DFT results

bare W(110), reaction [C3H2N2]H* + HfCl4 → [C3H2N2]HfCl3* + HCl at a full inhibitor layer of imidazole (bound by imidazole → C3H3N2* + ½ H2; 6.1 per nm²), 1.48 nm² cell by rev-vdW-DF2//r2SCAN+rVV10 (remark: not checked against measurements) => apparent barrier (transition state vs. separated reactants) 1.20 eV, activation energy from the adsorbed state 2.11 eV, energy of the adsorbed products relative to the separated reactants 0.98 eV, ΔE<sub>r</sub> for non-interacting reactants going to non-interacting products 1.22 eV
α-cristobalite SiO<sub>2</sub>(101) with 4.9 Q³ silanols per nm², Mo(CO)6 adsorbed, 10 Pa gas pressure, 1.63 nm² cell by transition-state theory on rev-vdW-DF2//r2SCAN+rVV10 (remark: not checked against measurements) => log10 of the equilibrium fractional coverage by the intact molecule at 250 °C, ignoring reactions -9.5
amorphous HfO<sub>2</sub> with 6.7 OH/nm², reaction O-[C6H15Si]* + Hf(NMe2)4 → O-Hf(NMe2)3* + [C6H15Si]NMe2 (Hf(NMe2)4 = tetrakis(dimethylamido)hafnium) at a full inhibitor layer of butyl(dimethylamino)dimethylsilane (bound by SiMe2(nBu)(NMe2) + H* → SiC6H15* + C2H7N; 2.5 per nm²), supercell area of 1.19 nm² by optB88-vdW//r2SCAN+rVV10 (remark: not checked against measurements; from a constrained structure, not a true saddle; one patch of a glass that a learned potential made) => apparent barrier (transition state vs. separated reactants) 3.26 eV, activation energy from the adsorbed state 4.33 eV
amorphous Si3N4 with 4.3 NH2 and 4.3 NH per nm², carrying the product of CoCp(CO)2 → Co(C5H5)(CO)* + CO, H2 adsorbed, supercell area of 1.16 nm² by r2SCAN+rVV10 (remark: one patch of a glass that a learned potential made; the precursor's own reaction is doubtful; the slab has a lower form) => change in the surface-normal dipole moment per cell on adsorption, positive if its positive end is on the vacuum side 0.01 e Å, ZPE correction to E<sub>ads</sub> 0.07 eV, harmonic adsorption entropy at 250 °C and 1 bar -85 J/(mol K)
bare Ru(10-10), reaction [C6H5N]H* + MoO2Cl2 → [C6H5N]MoOCl2(OH)* at a full inhibitor layer of aniline (bound by aniline → C6H6N* + ½ H2; 3.3 per nm²), 0.92 nm² cell by rev-vdW-DF2//r2SCAN+rVV10 (remark: not checked against measurements; an unconfirmed saddle; its electronic state is in doubt; r2SCAN+rVV10's magnetism here may be an artefact) => apparent barrier (transition state vs. separated reactants) 0.20 eV, activation energy from the adsorbed state 1.20 eV
OH-terminated wz-CoO(0001), 5.7 bridge-bonded OH per nm², a model for cobalt's native oxide, (1-ethyl-1,4-cyclohexadiene)(ethylbenzene)ruthenium adsorbed, supercell area of 1.40 nm² by r2SCAN+rVV10 (remark: crowded by its periodic images) => shortest distance from the molecule's Ru to the surface's H 2.71 Å, maximum Ru-C bond elongation upon adsorption 5 %, Bader net charge of the adsorbate 0.01 e
amorphous MoO<sub>3</sub> surface bearing 4.1 OH groups per square nanometer, a model of the native oxide on Mo metal, reaction C2H5O* + H2 → EtOH + H* at a full inhibitor layer of ethanol (bound by EtOH + OH* → C2H5O* + H2O; 3.4 per nm²), 10 Pa gas pressure, 1.46 nm² cell by transition-state theory on ωB97M-V//r2SCAN+rVV10 (remark: r2SCAN+rVV10 missed its lab check on layers' densities and losses; one patch of a glass that a learned potential made; the loss may only thin the layer) => lg(r<sub>net</sub> / s⁻¹) per site, competing pathways excluded, T = 150 °C -17.4, lg(r<sub>net</sub> / s⁻¹) per site, competing pathways excluded, T = 250 °C -13.7, lg(r<sub>net</sub> / s⁻¹) per site, competing pathways excluded, T = 350 °C -11.1, lg(r<sub>net</sub> / s⁻¹) per site, competing pathways excluded, T = 450 °C -9.3
clean Cu(111) surface, reaction RuO4 → RuO3* + O* at a full inhibitor layer of 1-octanethiol (bound by OctSH → C8H17S* + ½ H2; 6.1 per nm²), less one molecule per cell,, supercell area of 1.48 nm² by r2SCAN+rVV10 (remark: not checked against measurements) => energy of the adsorbed products relative to the separated reactants -2.62 eV
amorphous WO3 with 4.1 OH per nm² (a model of tungsten's native oxide), carrying the product of Ru(PhEt)(Et-chd) → Ru(PhEt)* + Et-chd, reaction Ru(PhEt)* + H2 → RuH(PhEt)* + H* (with that H on an atom that held the fragment), 1.46 nm² cell by rev-vdW-DF2//r2SCAN+rVV10 (remark: not checked against measurements; a lower path may exist; its electronic state is in doubt; one patch of a glass that a learned potential made; the precursor's own reaction is doubtful) => activation energy from the adsorbed state 0.46 eV, apparent barrier (transition state vs. separated reactants) 0.35 eV
clean Rh(111) surface, reaction HfCl4 → HfCl3* + Cl* at a full inhibitor layer of (dimethylamino)trimethylsilane (bound by SiMe3(NMe2) → SiC5H14N* + ½ H2; 2.0 per nm²), less one molecule per cell,, supercell area of 0.99 nm² by optB88-vdW//r2SCAN+rVV10 (remark: not checked against measurements; its electronic state is in doubt; r2SCAN+rVV10's magnetism here may be an artefact) => apparent barrier (transition state vs. separated reactants) -1.81 eV, activation energy from the adsorbed state 0.22 eV, change in transition-state energy on inhibition, inhibited minus uninhibited, most favourable site on each surface 0.10 eV, energy of the adsorbed products relative to the separated reactants -2.42 eV
clean Ir(111) surface, reaction C4H9S* → C4H9* + S* at a full inhibitor layer of butanethiol (bound by BuSH → C4H9S* + ½ H2; 5.7 per nm²), supercell area of 1.59 nm² by transition-state theory on optB88-vdW//r2SCAN+rVV10 (remark: r2SCAN+rVV10 missed its lab check on layers' densities and losses; the products may lie far above their lowest places; with estimated vibrations) => log10 of the rate constant of the reverse reaction in s⁻¹ at 250 °C 7.3
bare NiSi(010), in the setting Pnma, whose b is the shortest axis, reaction Hf(NMe2)4 → Hf(NMe2)3* + NMe2* (Hf(NMe2)4 = tetrakis(dimethylamido)hafnium) at a full inhibitor layer of butanethiol (bound by BuSH → C4H9S* + H*; 4.4 per nm²), 1.13 nm² cell by optB88-vdW//r2SCAN+rVV10 (remark: not checked against measurements; crowded by its periodic images; from a constrained structure, not a true saddle; the slab has a lower form) => activation energy from the adsorbed state 4.53 eV
hydroxylated monoclinic ZrO2(-111), with 4.5 bridging OH per nm², carrying the product of O-H* + Ru(dmpd)2 → O-Ru(dmpd)* + Hdmpd, H2 adsorbed, 1.33 nm² cell by ωB97M-V//r2SCAN+rVV10 (remark: not checked against measurements; includes a rearrangement of the surface; the precursor's own reaction is doubtful) => molecular ΔE<sub>ads</sub> (negative for binding) -0.50 eV
clean Mo(110) surface, reaction [C3H4F3S]* + MoO2Cl2 → Cl* + [C3H4F3S]MoO2Cl* at a full inhibitor layer of CF3C2H4SH (bound by CF3C2H4SH → C3H4SF3* + ½ H2; 5.9 per nm²), less one molecule per cell,, 10 Pa gas pressure, 1.54 nm² cell by transition-state theory on optB88-vdW//r2SCAN+rVV10 (remark: not checked against measurements; from a constrained structure, not a true saddle; the reference layer relaxed to a lower form; the top may be a constrained point on the way into the layer; with estimated vibrations) => log10 of the rate constant from the adsorbed state in s⁻¹ at 400 °C 2.6
clean TiN(100), reaction RuCpEt(CO)2 → RuC9H10O2* (in which its C bonds to the surface's N; RuCpEt(CO)2 = dicarbonyl(cyclopentadienyl)(ethyl)ruthenium), supercell area of 1.16 nm² by r2SCAN+rVV10 (remark: not checked against measurements) => energy of the adsorbed products relative to the separated reactants -1.43 eV
amorphous Al2O3 with 7.2 F per nm², reaction Ru(dmbd)(CO)3 → Ru(dmbd)(CO)2* + CO (Ru(dmbd)(CO)3 = tricarbonyl(2,3-dimethylbutadiene)ruthenium), 1.11 nm² cell by r2SCAN+rVV10 (remark: not checked against measurements; one patch of a glass that a learned potential made; the slab has a lower form) => energy of the adsorbed products relative to the separated reactants 0.17 eV, ΔE<sub>r</sub> for non-interacting reactants going to non-interacting products 0.37 eV, product desorption energy 0.20 eV
clean Co(0001) surface, tetrakis(dimethylamido)hafnium adsorbed on a full inhibitor layer of butylphosphonic acid (bound by BuPO3H2 → PC4H10O3* + ½ H2; 5.4 per nm²), less one molecule per cell,, supercell area of 1.47 nm² by optB88-vdW//r2SCAN+rVV10 (remark: not checked against measurements) => molecular ΔE<sub>ads</sub> (negative for binding) -0.96 eV
GaN(0001) with three OH and one H<sub>2</sub>O per four surface Ga atoms, reaction O-H* + Hf(NMe2)4 → O-Hf(NMe2)3* + HNMe2 (with further changes of bonds; Hf(NMe2)4 = tetrakis(dimethylamido)hafnium), supercell area of 1.05 nm² by HSE06-D3(BJ)//r2SCAN+rVV10 (remark: r2SCAN+rVV10 missed its lab check on barriers; a lower path may exist; a lower, reacted state exists; the polar slab has an unscreened field; the slab has a lower form) => activation energy from the adsorbed state 0.31 eV
Cu2O(100) with 5.6 bridging OH per nm² (a model of copper's native oxide), carrying the product of O-H* + CoCp2 → O-Co(C5H5)* + CpH, reaction Co(C5H5)* + H2 → CoH(C5H5)* + H* (with that H on an atom that held the fragment), supercell area of 1.43 nm² by rev-vdW-DF2//r2SCAN+rVV10 (remark: not checked against measurements; a bond of the adsorbed molecule is much longer than in the gas; a spin crossing wasn't calculated; the precursor's own reaction is doubtful) => activation energy from the adsorbed state 0.72 eV
Si(100)-(2×1), with one H on each dimer atom, carrying the product of MoOCl4 → MoOCl3* + Cl* (opening one of the surface's Si-Si bonds), reaction MoCl3(μ-O)* + H2 → MoHCl2(μ-O)* + HCl, 1.18 nm² cell, gas at 10 Pa by transition-state theory on optB88-vdW//r2SCAN+rVV10 (remark: not checked against measurements; a lower path may exist; the precursor's own reaction is doubtful) => Arrhenius activation energy of the surface reaction starting from the adsorbed state at 250 °C 0.99 eV, log10 of the rate constant from the adsorbed state in s⁻¹ at 250 °C 0.5, log10 of the reactive sticking probability at 250 °C -12.3
a-Si<sub>2</sub>N<sub>2</sub>O with NH<sub>2</sub>, OH and NH surface densities of 1.7, 3.4 and 3.4 nm⁻², reaction O-H* + MoCl5 → O-MoCl4* + HCl, 10 Pa gas pressure, 1.18 nm² cell by transition-state theory on rev-vdW-DF2//r2SCAN+rVV10 (remark: this method missed its lab check on sticking probabilities; includes a surface proton's move; its edge-sharing tetrahedra may be unusually reactive; one patch of a glass that a learned potential made; the products lie above the transition state; the saddle may be that of another motion; the slab has a lower form) => Arrhenius activation energy of the surface reaction starting from the adsorbed state at 250 °C 0.49 eV, log10 of the rate constant from the adsorbed state in s⁻¹ at 250 °C 9.5
amorphous TiO<sub>2</sub> with 4.1 OH nm⁻² after the reaction O-H* + MoOCl<sub>4</sub> → O-MoOCl<sub>3</sub>* + HCl, reaction MoOCl3* + H2 → MoHCl3(OH)*, supercell area of 1.46 nm² by r2SCAN+rVV10 (remark: one patch of a glass that a learned potential made) => length of the new H-O bond in the product 0.97 Å, length of the new Mo-H bond in the product 1.67 Å